Simulation summary

Within r²SCAN, InRuO4 (P2/c) is found to have a largest local moment of 1.40 μ_B, a saturation magnetization of 0.00 T and an energy gain of the FM state over the most stable alternative spin configuration of -81.8 meV per magnetic atom.

A15 Nb3Te(310) surface was studied in r²SCAN, where its work function φ equals 3.83 eV.